Calculated properties

Zr4H7O (P-43m) | MACE-MPA-0 (machine-learned potential) | transverse speed of sound in a polycrystal 2.932 km/s | elastic Debye temperature 462.4 K
ScGaAlN3 (P3m1) | DFT-PBE | formation energy -1.0 eV per atom
BiSbSe2Te (R3m), sheet, 2 layers | DFT-HSE06 (remark: doubtful) | ionization potential 5.8 eV
rhombohedral Ga2SSe (#160), two-dimensional crystal, layer count 1 | PBE+D3(BJ) (remark: doubtful) | ionization potential 6.2 eV